| compound | symmetry | case | theory | remark | result |
|---|---|---|---|---|---|
| Sn2OH2 | C2/m, monoclinic | - | r2SCAN | doubtful | m_e* 0.74 m0 |
| LuBiAl2O6 | R3, rhombohedral | - | SCAN | - | hole conductivity effective mass (directional harmonic mean) 1.630 m0 |
| CdSn4SeTe4 | I4mm, tetragonal | - | PBE | - | crystal density 6.284 g/cm^3; mean nearest-neighbor separation 3.077 Å; lattice parameter along the a axis 4.454 Å; c-axis lattice parameter 31.34 Å; ⟨d_NN⟩ (Cd site, 6-fold coordination) 3.129 Å |
| In2GaAlO6 | R3, rhombohedral | uniaxial strain ∥ [1-100]: -1.5% | MACE-MPA-0 (machine-learned potential) | - | strain energy 1.877 meV/atom; uniaxial stress (tension positive) -3.658 GPa |
| TaZrCN | P3m1, trigonal | - | PET-OMat-S (machine-learned potential) | - | average volume per atom 12.1 A^3/atom |
| Ga3AlP4 | Cm, monoclinic | ε_biax = +2% in the (010) plane | MS2 | - | calculated bandgap energy 1.79 eV |
| WO3 | Pm-3m, cubic | uniaxial strain ∥ [001]: -0.8% | WC | - | strain energy 1.960 meV/atom; uniaxial stress (tension positive) -5.734 GPa |
| Fe3Co2Mn | Cmmm | - | PBE | - | calculated bandgap energy 0.00 eV |
| Mg3CdZn2Te6 | P3m1, trigonal | - | r2SCAN | - | average volume per atom 32.3 A^3/atom |
| Ti4PdPt3Sn4 | P-43m | - | BLYP | - | hole conductivity effective mass (directional harmonic mean) 0.806 m0 |
| InAlPAs | R3m, rhombohedral | [1-100], [0001] shear strain component = +6.75% | MACE-MPA-0 (machine-learned potential) | - | strain energy 8.242 meV/atom; tangential stress 1.557 GPa |
| P2Se3 | - | freestanding sheet, in-plane uniaxial ε = +2%, ⊥ shortest lattice translation, other dimensions kept constant | PBE | - | electron affinity (EA) 3.61 eV |